Calculated properties

Pd₆Ca₂Sb (C2/m, monoclinic), Au incorporated on the Pd sublattice (Au_Pd) (10-fold site), 1 in every 24 substituted; hybrid DFT (HSE06) (remark: doubtful: it includes the strain energy of another functional's geometry); substitution energy: 0.36 eV